First-principles data

intermetallic Nb₃W₅ (space group Im3̄m) was studied in r2SCAN, for the best-conducting or the mean polarisation (remark: above a zero of ε1 at 2.21 eV that is too damped to count), where its Epl of the lowest plasmon mode (best-conducting or average polarization) equals 14.88 eV. The (112) face of zirconium tin oxide Zr₃SnO₈ (space group I4̄2m) was studied in r2SCAN+rVV10, where its surface formation energy equals 1.54 J/m².